Calculated properties

[r2SCAN] W substituting for Al at the Σ5 (310)[001] symmetric tilt grain boundary in IrAl with the CsCl structure, A = 0.85 nm² per solute (remark: not checked against measurements): segregation energy at the most stable site, relative to a substitutional site in bulk IrAl (negative = favorable segregation) = -2.44 eV